DFT results

crystal, system, method, remark, result
gas-phase reaction Si(NH2)(NMe2)3 → Si(NMe2)3 + NH2, -, ωB97M(2)//PBE0-D3(BJ), not checked against measurements, "bond dissociation enthalpy, ΔH_298 469.7 kJ/mol"
gas-phase reaction InH2(tBu) → InH2 + tBu, -, CCSD(T)//PBE0-D3(BJ), not checked against measurements, "bond dissociation enthalpy, ΔH_298 224.8 kJ/mol"
gas-phase reaction BF3(PMe3) → BF3 + PMe3, -, PBE0-D3(BJ), this method missed its lab check, "bond dissociation enthalpy, ΔH_298 75.1 kJ/mol; ΔS of reaction at T = 298 K and p = 1 bar 153 J/(mol K)"
the gas-phase reaction AlMe(OMe)2 → AlMe(OMe) + OMe, -, r2SCAN-D4//PBE0-D3(BJ), not checked against measurements, "bond dissociation enthalpy, ΔH_298 448.1 kJ/mol"
gas-phase reaction TaCl4(NHtBu) → TaCl4 + NHtBu, -, CCSD(T)//PBE0-D3(BJ), not checked against measurements, "bond dissociation enthalpy, ΔH_298 336.1 kJ/mol"
gas-phase reaction V(NtBu)(OMe)3 → V(NtBu)(OMe)2 + OMe, -, PBE0-D3(BJ), not checked against measurements, "bond dissociation enthalpy, ΔH_298 328.7 kJ/mol; ΔS of reaction at T = 298 K and p = 1 bar 173 J/(mol K)"
gas-phase reaction WOF4(PMe3) → WOF4 + PMe3, -, PBE0-D3(BJ), this method missed its lab check, "bond dissociation enthalpy, ΔH_298 96.1 kJ/mol; ΔS of reaction at T = 298 K and p = 1 bar 142 J/(mol K)"
gas-phase reaction GeCl3(NMe2) → GeCl2(NMe2) + Cl, -, ωB97M-V//PBE0-D3(BJ), -, "bond dissociation enthalpy, ΔH_298 368.8 kJ/mol; Gibbs free energy of reaction at 298 K and 1 bar 326 kJ/mol; Gibbs free energy of reaction at 500 K and 1 bar 297 kJ/mol; Gibbs free energy of reaction at 700 K and 1 bar 267 kJ/mol"
the gas-phase reaction La(OMe)3 → La(OMe)2 + OMe, -, ωB97M-V//PBE0-D3(BJ), not checked against measurements, "bond dissociation enthalpy, ΔH_298 449.2 kJ/mol; Gibbs free energy of reaction at 298 K and 1 bar 407 kJ/mol; Gibbs free energy of reaction at 500 K and 1 bar 374 kJ/mol; Gibbs free energy of reaction at 700 K and 1 bar 342 kJ/mol"
gas-phase reaction FeCpH(CO)2 → FeH(CO)2 + Cp, -, ωB97M-V//PBE0-D3(BJ), "not checked against measurements; unsure, as CCSD(T) disagrees; a ground state's spin is unsure", "bond dissociation enthalpy, ΔH_298 392.8 kJ/mol; Gibbs free energy of reaction at 298 K and 1 bar 318 kJ/mol; Gibbs free energy of reaction at 500 K and 1 bar 266 kJ/mol; Gibbs free energy of reaction at 700 K and 1 bar 214 kJ/mol"
gas-phase reaction TiCl3(OMe) → TiCl2(OMe) + Cl, -, ωB97M(2)//PBE0-D3(BJ), -, "bond dissociation enthalpy, ΔH_298 390.9 kJ/mol"
the gas-phase reaction Pd(OAc)2 → Pd(OAc) + OAc, -, ωB97M(2)//PBE0-D3(BJ), not checked against measurements, "bond dissociation enthalpy, ΔH_298 358.6 kJ/mol"
gas-phase reaction Ge(NEtMe)4 → Ge(NEtMe)3 + NEtMe, -, ωB97M(2)//PBE0-D3(BJ), not checked against measurements, "bond dissociation enthalpy, ΔH_298 317.9 kJ/mol"
gas-phase reaction AlMe2Cl(OH2) → AlMe2Cl + H2O, -, r2SCAN-D4//PBE0-D3(BJ), this method missed its lab check, "bond dissociation enthalpy, ΔH_298 84.0 kJ/mol"
gas-phase reaction Sc(OiPr)3 → Sc(OiPr)2 + OiPr, -, CCSD(T)//PBE0-D3(BJ), not checked against measurements, "bond dissociation enthalpy, ΔH_298 494.7 kJ/mol"
the gas-phase reaction ZrCpBr3 → ZrCpBr2 + Br, -, ωB97M-V//PBE0-D3(BJ), not checked against measurements, "bond dissociation enthalpy, ΔH_298 377.6 kJ/mol; Gibbs free energy of reaction at 298 K and 1 bar 330 kJ/mol; Gibbs free energy of reaction at 500 K and 1 bar 297 kJ/mol; Gibbs free energy of reaction at 700 K and 1 bar 264 kJ/mol"
gas-phase reaction AlMe(NH2)2 → Al(NH2)2 + Me, -, r2SCAN-D4//PBE0-D3(BJ), not checked against measurements, "bond dissociation enthalpy, ΔH_298 328.9 kJ/mol"
gas-phase reaction ZrI4 → ZrI3 + I, -, ωB97M-V//PBE0-D3(BJ), not checked against measurements, "bond dissociation enthalpy, ΔH_298 305.9 kJ/mol; Gibbs free energy of reaction at 298 K and 1 bar 261 kJ/mol; Gibbs free energy of reaction at 500 K and 1 bar 229 kJ/mol; Gibbs free energy of reaction at 700 K and 1 bar 197 kJ/mol"
gas-phase reaction Zn(acac)2(NH2Me) → Zn(acac)2 + MeNH2, acac: acetylacetonato, ωB97M-V//PBE0-D3(BJ), not checked against measurements, "bond dissociation enthalpy, ΔH_298 47.1 kJ/mol; Gibbs free energy of reaction at 298 K and 1 bar 6 kJ/mol; Gibbs free energy of reaction at 500 K and 1 bar -24 kJ/mol; Gibbs free energy of reaction at 700 K and 1 bar -53 kJ/mol"
the gas-phase reaction AlEt3(NHMe2) → AlEt3 + HNMe2, -, CCSD(T)//PBE0-D3(BJ), -, "bond dissociation enthalpy, ΔH_298 121.7 kJ/mol"
the gas-phase reaction W(CO)5(SMe2) → W(CO)5 + Me2S, -, r2SCAN-D4//PBE0-D3(BJ), this method missed its lab check, "bond dissociation enthalpy, ΔH_298 154.8 kJ/mol"
the gas-phase reaction NbF4(OMe) → NbF4 + OMe, -, ωB97M(2)//PBE0-D3(BJ), not checked against measurements, "bond dissociation enthalpy, ΔH_298 382.7 kJ/mol"
gas-phase reaction ZnMe(OtBu) → Zn(OtBu) + Me, -, r2SCAN-D4//PBE0-D3(BJ), the same calculation in ωB97M-V missed its lab check, "bond dissociation enthalpy, ΔH_298 294.0 kJ/mol"
the gas-phase reaction WOF4(NH2Me) → WOF4 + MeNH2, -, ωB97M(2)//PBE0-D3(BJ), this method missed its lab check, "bond dissociation enthalpy, ΔH_298 120.5 kJ/mol"
gas-phase reaction HfCl3(OSiH3) → HfCl2(OSiH3) + Cl, -, CCSD(T)//PBE0-D3(BJ), not checked against measurements, "bond dissociation enthalpy, ΔH_298 507.4 kJ/mol"
gas-phase reaction In(iBu)3 → In(iBu)2 + iBu, -, PBE0-D3(BJ), not checked against measurements, "bond dissociation enthalpy, ΔH_298 237.6 kJ/mol; ΔS of reaction at T = 298 K and p = 1 bar 205 J/(mol K)"
gas-phase reaction Si(NH2)(NMe2)3 → Si(NH2)(NMe2)2 + NMe2, -, ωB97M(2)//PBE0-D3(BJ), not checked against measurements, "bond dissociation enthalpy, ΔH_298 420.7 kJ/mol"
gas-phase reaction PtI2 → PtI + I, -, r2SCAN-D4//PBE0-D3(BJ), not checked against measurements; spin-orbit coupling is treated only roughly; the program warned about an electronic state, "bond dissociation enthalpy, ΔH_298 271.3 kJ/mol"
gas-phase reaction GeH2Br2 → GeHBr2 + H, -, r2SCAN-D4//PBE0-D3(BJ), -, "bond dissociation enthalpy, ΔH_298 314.2 kJ/mol"
gas-phase reaction SiMe3I → SiMe3 + I, -, ωB97M-V//PBE0-D3(BJ), -, "bond dissociation enthalpy, ΔH_298 338.3 kJ/mol; Gibbs free energy of reaction at 298 K and 1 bar 298 kJ/mol; Gibbs free energy of reaction at 500 K and 1 bar 270 kJ/mol; Gibbs free energy of reaction at 700 K and 1 bar 243 kJ/mol"
gas-phase reaction MoCl5(OiPr) → MoCl5 + OiPr, -, PBE0-D3(BJ), not checked against measurements, "bond dissociation enthalpy, ΔH_298 189.0 kJ/mol; ΔS of reaction at T = 298 K and p = 1 bar 186 J/(mol K)"
gas-phase reaction MgCpCl → MgCp + Cl, -, r2SCAN-D4//PBE0-D3(BJ), not checked against measurements, "bond dissociation enthalpy, ΔH_298 469.6 kJ/mol"